ScAl3O6 (Cm), neutral O vacancy (next to 2 Al and 1 Sc), 30-atom cell, from the pure elements
functional: DFT (r2SCAN)
ΔEf: 6.8 eV

Ag₄SSe (Amm2), neutral point defect Cuᵢ, 24-atom supercell, referenced to the pure elements
functional: rSCAN
remark: doubtful: it includes the strain energy of another functional's geometry
ΔEf: 0.9 eV

Al₂PAs (P3m1), neutral point defect P(As), 36-atom supercell, referenced to the pure elements
functional: DFT (PBE)
ΔEf: -0.3 eV

NbTiPb₂O₆ (P4/mmm), neutral point defect Ti(Pb), 30-atom supercell, referenced to the pure elements
functional: MACE-MPA-0 (machine-learned potential)
ΔEf: -1.6 eV

MoTiS₂Se₂ (P6̄m2), neutral point defect S(Se), 24-atom supercell, referenced to the pure elements
functional: DFT-LDA
remark: doubtful: it includes the strain energy of another functional's geometry
ΔEf: -0.5 eV

GeSi2 (C2/m), neutral Cu interstitial, 36-atom cell, Ge-rich
functional: DFT (PBE)
remark: doubtful
ΔEf: 1.5 eV

ZrTiGe2Si2 (F222), neutral Zr-on-Ti antisite, 36-atom cell, from the pure elements
functional: PET-OMAD-S (machine-learned potential)
ΔEf: -0.3 eV

B2 MgAu, neutral point defect V(Mg), gold-rich, 32 atoms/cell
functional: MACE-MPA-0 (machine-learned potential)
ΔEf: 0.5 eV

TiZnTe4 (P2/m), neutral Ti vacancy, 24-atom cell, from the pure elements
functional: DFT (PBEsol)
ΔEf: 2.9 eV

Al₂SeS (R3m), neutral point defect Al(S), 28-atom supercell, referenced to the pure elements
functional: PBE+D3(BJ)
ΔEf: 4.6 eV

TaNbC2 (P-6m2), neutral C vacancy (next to 2 Nb and 3 Ta), 48-atom cell, from the pure elements
functional: DFT (r2SCAN)
ΔEf: 1.6 eV

GaBS₂ (P6̄m2), neutral point defect Ga(B), 32-atom supercell, referenced to the pure elements
functional: DFT-LDA
remark: doubtful: it includes the strain energy of another functional's geometry
ΔEf: -0.6 eV

TaWMo2N4 (P3m1), neutral Mo-on-W antisite, 32-atom cell, from the pure elements
functional: DFT (PBEsol)
ΔEf: -0.5 eV

NaLiNb2O6 (R3), neutral Na-on-Li antisite, 40-atom cell, from the pure elements
functional: DFT-LDA
ΔEf: 0.3 eV

ZrSiC₂ (P3m1), neutral point defect V(Zr) (site 2 of 3), 36-atom supercell, referenced to the pure elements
functional: DFT (PBE)
ΔEf: 7.5 eV

Co₆WTa (P6̄m2), neutral point defect Nᵢ, 24-atom supercell, referenced to the pure elements
functional: DFT (PBEsol)
ΔEf: 0.3 eV

6H-ZnS (P63mc), neutral Zn interstitial, 36-atom cell, Zn-rich
functional: DFT (PBE)
ΔEf: 2.9 eV

ilmenite-type TiZnO₃, neutral point defect V(O), 40-atom supercell, referenced to the pure elements
functional: AM05
remark: doubtful: it includes the strain energy of another functional's geometry
ΔEf: 5.1 eV

MoNbTi₂N₄ (P3m1), neutral point defect Ti(Mo), 32-atom supercell, referenced to the pure elements
functional: DFT (PBE)
ΔEf: -2.6 eV

Si9Ge3N16 (P1), neutral N vacancy (site 7 of 16), 28-atom cell, from the pure elements
functional: DFT-LDA
ΔEf: 5.0 eV

AlGa₄As₅ (Cm), neutral point defect V(As) (site 1 of 5), 30-atom supercell, referenced to the pure elements
functional: DFT (PBE)
remark: doubtful
ΔEf: 3.2 eV

Pt3Te5Se (R3), neutral Pt-on-Te antisite (site 1 of 3), 36-atom cell, from the pure elements
functional: MACE-MPA-0 (machine-learned potential)
ΔEf: 1.6 eV

CdB₄Sn (Pmmm), neutral point defect Sn(Cd), 24-atom supercell, referenced to the pure elements
functional: DFT (r2SCAN)
ΔEf: 0.5 eV

BiSb₃Se₂Te₄, neutral point defect Sb(Se) (next to 1 Bi and 5 Sb) in a sheet, 20-atom supercell, referenced to the pure elements
functional: DFT (PBEsol)
remark: doubtful
ΔEf: 1.5 eV

PdBaF₄ (I4/mcm), neutral point defect V(Ba), 24-atom supercell, referenced to the pure elements
functional: DFT (PBE)
ΔEf: 9.7 eV

CdMgS₂ (R3̄m), neutral point defect V(S), 28-atom supercell, referenced to the pure elements
functional: DFT (r2SCAN)
ΔEf: 3.0 eV

Hf₂Si₃C₅ (P3m1), neutral point defect Si(C) (site 4 of 5), 30-atom supercell, referenced to the pure elements
functional: DFT (PBEsol)
ΔEf: 1.7 eV

Mo₄STe₇ (P3m1), neutral point defect V(Te) (site 3 of 7), 36-atom supercell, referenced to the pure elements
functional: DFT-LDA
remark: doubtful: it includes the strain energy of another functional's geometry
ΔEf: 3.0 eV

C54 TiGe2 (Fddd), neutral Ti vacancy, 36-atom cell, Ti-rich
functional: PET-OMat-S (machine-learned potential)
ΔEf: 2.9 eV

C40 MoSi₂, neutral point defect Liᵢ, molybdenum-rich, 27 atoms/cell
functional: MACE-MPA-0 (machine-learned potential)
ΔEf: 3.2 eV

AlSb (P3m1), neutral point defect V(Sb), 36-atom supercell at -0.75% equibiaxial strain parallel to (0001), Al-rich growth conditions
functional: DFT (PBEsol)
remark: doubtful
ΔEf: 3.0 eV

Hf₄C₃N (R3̄m), neutral point defect V(N), 32-atom supercell, referenced to the pure elements
functional: revPBE+D3(BJ)
ΔEf: 3.6 eV